Computed values

Formula & Case & Theory & Remark & Enthalpy of reaction at 298 K [eV] \\
\hline
reaction Ru(EtCp)2(g) + 31/3 O3(g) → Ru(s) + 14 CO2(g) + 6 H2(g) + 3 H2O(g) & - & ωB97M(2) with measured sublimation enthalpies & the same calculation in ωB97M-V missed its lab check & -83.21 \\
reaction Co(CH2CHCH2)(CO)3(g) + Si2Cl6(g) + 2 H2(g) → CoSi2(s) + 3/2 C2H2(g) + 3 CO(g) + 6 HCl(g) & - & ωB97M-V with measured sublimation enthalpies and rev-vdW-DF2's formation energy of the solid & this method missed its lab check & 6.07 \\
reaction Pt(CH3)3Cp(g) + 2 HCHO(g) → Pt(s) + 4 C2H2(g) + 2 CO(g) + 5 H2(g) & - & CCSD(T) with measured sublimation enthalpies & - & 7.13 \\
reaction TiF₄(g) + 12 SiH₂I₂(g) → TiSi₂(s) + 6 SiI₄(g) + 4 SiH₃F(g) + 6 H₂(g) & - & ωB97M-V with measured sublimation enthalpies and rev-vdW-DF2's formation energy of the solid & this method missed its lab check & -1.30 \\
reaction NiCp2(g) + H2(g) → Ni(s) + 2 CpH(g) & - & ωB97M(2) with measured sublimation enthalpies & the same calculation in ωB97M-V missed its lab check & 0.18 \\
the reaction 1/4 [CuCl]4(g) + 1/4 B2H6(g) → Cu(s) + 1/2 BHCl2(g) + 1/2 H2(g) & - & ωB97M-V with measured sublimation enthalpies & this method missed its lab check & -0.38 \\
the reaction Ir(hfac)(CO)2(g) + CH3CH2I(g) + 3/2 H2(g) → Ir(s) + 2 CF3CHO(g) + C2H2(g) + 2 CO(g) + CH4(g) + HI(g) & hfac: hexafluoroacetylacetonate & CCSD(T) with measured sublimation enthalpies & - & 3.29 \\